formula & symmetry & system & functional & remark & result \\
\hline
gaseous tetrakis(trifluorophosphine)nickel (Ni(PF3)4) & - & P atom (bonded to 3 F and Ni; one of 4 alike), isolated molecule & r²SCAN+rVV10 & - & bond length P-F 1.56 Å; bond length P-Ni 2.07 Å \\
gaseous trimethylborane (BMe3) & - & C atom (bonded to 3 H and B; one of 3 alike), isolated molecule & PBEsol ΔSCF on r²SCAN+rVV10 geometries & - & core-level C 1s binding energy (from the vacuum level, calibrated to one measured line) 289.94 eV; core-level C 1s binding-energy shift (relative to C bonded to 4 H in gaseous CH4) -0.90 eV \\
aqueous-phase complex formation equilibrium [Ga(H2O)6]³⁺ + CH2N5⁻ ⇄ [Ga(CH3N5)(OH)(H2O)4]²⁺ + H2O & - & ligand, in any protonation state: 5-aminotetrazolate & DLPNO-CCSD(T)/CBS//B3LYP-D4 plus ωB97M-V/SMD solvation with no outer waters & the same calculation in ωB97M-V/SMD missed its lab check; the method's mean absolute error on like measurements is 9.5 log units & log10 of the binding constant at 25 °C 14.3 \\
β-Si3N4 & - & Si_{N}, on the N site with 3 Si neighbours at a mean 1.73 Å, net spin 0 μB at charge +1 and 1 μB at charge 0 & r²SCAN & one charge is never the lowest (negative U); this method missed its lab check & transition level above valence band (+1/0) 2.95 eV; transition level below conduction band (+1/0) 2.03 eV \\
single molybdenum adatom on Ru(0001) whose surface layer is a quarter Ti & - & - & GGA-PBEsol & not checked against measurements; the added element's arrangement is assumed & hopping diffusion barrier in the easiest direction 1.575 eV \\
amorphous hydrogenated silicon carbonitride (a-SiCN:H) containing 39 at.% hydrogen (Si36N22C28H54 model) & - & reaction Si-H + HF → Si-F + H2 of one molecule with one Si-H bond, at one 1.5 Å bond picked for a low transition state, with the attacked Si bonded to 1 H, 2 N and 1 C, and the leaving H to 1 Si & rev-vdW-DF2 on r²SCAN+rVV10 geometries & barely checked against measurements; the glass is a bond-switching model; probably about 0.2 eV too low, to judge by coupled cluster on molecules; the highest of 2 saddles & transition-state energy (relative to the free gas and the empty glass) 0.48 eV; activation barrier (from the molecule's lowest state beside the bond) 0.80 eV \\
the gas-phase reaction MoCpMe(CO)3 + SiH4 → MoCpH(CO)3 + SiH3Me & - & - & PBE0-D3(BJ) & not checked against measurements & reaction enthalpy at 298 K -81.9 kJ/mol; reaction entropy at 298 K and 1 bar 29 J/(mol K) \\
the gas-phase ion-pair formation e⁻ + PtBr2(CO) → PtBr2⁻ + CO⁺ + e⁻ & - & - & ωB97M-V//ωB97X-D3(BJ) & not checked against measurements & thermochemical threshold energy at 0 K 12.08 eV \\
V_O defect in amorphous In-Zn oxide, In/Zn = 5/1 & - & 174-atom sample no. 4 & r²SCAN & a learned potential made the glass; not checked against measurements & mean energy over all O sites, relative to the most stable form found (charge +2, each only locally relaxed) 1.35 eV; standard deviation of the energy over all O sites (charge +2, each only locally relaxed) 0.58 eV \\
out-diffusion of hydrogen at the (111) face of copper & - & 2.0 H atoms/nm², from its most stable site up to 2.15 Å deep to that on the surface & RPBE on rescaled rev-vdW-DF2 geometries & - & overall barrier (without zero-point energy) 0.03 eV \\
slab of Si(111) whose top-layer atoms are each capped with one F & - & etch step (*Si)2SiF2 + H2O(g) → (*Si)SiF2(OH) + *SiH (H2O breaking the Si-Si back bond; once the site has reacted with 1 F2), 1.15 nm² cell & rev-vdW-DF2//r²SCAN+rVV10 & r2SCAN+rVV10 missed its lab check on barriers; a higher saddle may lie on the way; an adsorbed atom starts beneath the surface; the saddle covers only a later part of the step & activation barrier (from the adsorbed state) 0.87 eV; transition-state energy (relative to the separated reactants) 0.55 eV; overall barrier (largest rise from any state to a later one) 0.87 eV \\
first intermediate in the aqueous cleavage of the Si-O bond of Si(OSiH3)2(CH3)-OSiH3 (a cluster model of a low-k organosilicate) by water (helped by H2PO4⁻) & - & 3 further explicit waters, etchant at 1 mol/L, associative path; at this point: adduct & ωB97M-V/SMD//B3LYP-D4 & - & Si-O Wiberg bond order (bond to the leaving group) 0.70; intrinsic atomic orbital charge on the central Si 1.76 e; intrinsic atomic orbital charge on the leaving O -1.01 e \\
L12 ZrRh3 & - & - & r²SCAN & not checked against measurements & electron-phonon coupling constant λ 0.435; transport electron-phonon coupling constant λ_tr 0.432; logarithmic average phonon energy ω_log 18.5 meV \\
the gas-phase dissociative ionization e⁻ + GaBr3(OMe2) → GaBr3 + Me2O⁺ + 2 e⁻ & - & - & r²SCAN-D4//ωB97X-D3(BJ) & not checked against measurements & thermochemical threshold energy at 0 K 10.42 eV \\
the reaction cyclo[CH2CH2CH2CH2CH]* → cyclo[CH2CH2CH2CHCH]* + H* on Mo(321) & - & - & rev-vdW-DF2 & not checked against measurements & reaction energy (each species adsorbed separately) -0.41 eV \\
gaseous TaMeCl2⁻ & - & doublet, anion of: dichloro(methyl)tantalum & B2GP-PLYP-D3(BJ)//ωB97X-D3(BJ) & a ground state's spin is unsure & electronic energy of the quartet relative to the doublet 0.14 eV \\
amorphous In-Ga-Zn oxide (In:Ga:Zn = 1:1:4) & - & In atom (bonded to 5 O at 2.12 to 2.37 Å), defect-free, quenched sample 3 & HSE06 on r²SCAN geometries & such values missed their lab check, which had only other elements; a learned potential made the glass & quadrupole coupling C_Q of ¹¹⁵In -207 MHz \\
gas-phase ion-pair formation e⁻ + HfCl3(acac) → HfCl2(acac)⁺ + Cl⁻ + e⁻ & - & acac: acetylacetonato & ωB97M-V//ωB97X-D3(BJ) & not checked against measurements & thermochemical threshold energy at 0 K 6.85 eV \\
Ga1 In1 O4 Zn1 & P2/m & Co diffusing interstitially, with its cations ordered, path: the lowest for long-range travel along one line, charge +2 & GGA-PBEsol & a rival form or path lies close; the supercell may bias an open shell's anisotropy; not checked against measurements & slope of the migration barrier with tensile biaxial strain in the (001) plane -87 meV/%; slope of the migration barrier with tensile strain under uniaxial stress along [100] -46 meV/% \\
gas-phase dissociation ZnMeCl → ZnCl + CH3 & - & - & ωB97M-V//ωB97X-D3(BJ) & not checked against measurements & bond dissociation energy at 0 K 3.23 eV \\
a Si dangling bond (backed by three O) with added F near the interface of SiO2 on the polar faces of 4H-SiC & - & 4.6 Å into the amorphous SiO2 from interface 1, the Si face, (0001), of 4H-SiC against SiO2 & HSE06 & one site in one model; the site was built around H, so may be tight; a lower structure may be missing; not checked against measurements & binding energy (positive if bound) relative to interstitial F 3.2 Å into the amorphous SiO2 (Fermi level at the VBM of 4H-SiC) 4.26 eV; binding energy (positive if bound) relative to interstitial F 3.2 Å into the amorphous SiO2 (Fermi level at mid-gap of 4H-SiC) 4.43 eV; binding energy (positive if bound) relative to interstitial F 3.2 Å into the amorphous SiO2 (Fermi level at the CBM of 4H-SiC) 3.33 eV \\
PH3_ads → PH2_ads + H_ads on silicon-terminated tetragonal MoSi2(112) & - & - & r²SCAN+rVV10//rev-vdW-DF2 & not checked against measurements & reaction energy (each species adsorbed separately) -0.87 eV \\
H-passivated Si(001)-2×1, except at the reaction site, with a single C atom in the closest non-bonded top-layer site of the same type & - & reaction Ge2H6(g) → GeH3* + GeH3* (dissociative adsorption) at the two atoms of one dimer (bare Si and bare Si), 2.36 nm² cell & rev-vdW-DF2//r²SCAN+rVV10 & r2SCAN+rVV10 missed its lab check on barriers; a lower path may exist & activation barrier (from the adsorbed state) 0.45 eV; transition-state energy (relative to the separated reactants) 0.00 eV; overall barrier (largest rise from any state to a later one) 0.45 eV \\
free-standing h-BN monolayer with one B vacancy, the 3 atoms bordering it swapped for O, plus one Ti adatom & - & where it lands & r²SCAN+rVV10 & this method missed its lab check & distance from the sheet's mid-plane 1.04 Å \\